DFT results

At the DFT-PBE level, TiAl2 (Cmmm) shows a density of 3.53 g/cm³, an energy above competing phases of -17 meV/atom, a cohesive energy of 4.48 eV/atom and a states at Fermi level of 0.42 per eV per atom. Measurements on TiAl2 (I41/amd) find a density of 3.512 g/cm³ (X-ray density).

According to DFT-PBE, Tl3SbBr6 (P21/c) has a density of 5.25 g/cm³, an energy above competing phases of -10 meV/atom and a cohesive energy of 2.49 eV/atom.

At the DFT-PBE level, Eu2RhIr (Amm2) shows a density of 9.81 g/cm³, an energy above competing phases of 94 meV/atom, a cohesive energy of 4.60 eV/atom and a states at Fermi level of 1.76 per eV per atom.

According to r2SCAN+U, Ni3O4 (Cmmm) has a density of 5.75 g/cm³.

According to r2SCAN+U, MnGeO2(OH)2 (Fdd2) has a density of 4.82 g/cm³ and an energy above competing phases of 48 meV/atom.

At the DFT (r2SCAN) level, La2MnRuGe2 (P4/nmm) shows a density of 7.14 g/cm³, an energy above competing phases of 32 meV/atom, a cohesive energy of 4.89 eV/atom and a states at Fermi level of 0.54 per eV per atom.

At the DFT-PBE level, NaBa2IO6 (P21) shows a density of 5.16 g/cm³ and a cohesive energy of 4.16 eV/atom.

At the DFT (r2SCAN) level, ScRh3B2 (P6/mmm) shows a density of 8.28 g/cm³, a cohesive energy of 6.17 eV/atom and a states at Fermi level of 0.374 per eV per atom.